First-principles data

Calculations on Ru5InAl4 in P4/mmm with DFT (PBEsol) yield a D(E) averaged from about 0.2 eV below to about 0.2 eV above E_F of 0.865 states/eV per atom.